Computed values

ordered In0.5Al0.5P0.75As0.25 in R3m, No. 160, +1.5% biaxial strain in the (0001) plane; optB86b-vdW; energy relative to the unstrained cell: 4.711 meV/atom; mean in-plane stress, positive in tension: 2.086 GPa